First-principles data

At the DFT-r2SCAN level, NbMoAs4 [P2/m] shows a mean distance from Mo to its 11 nearest neighbours of 2.818 Å.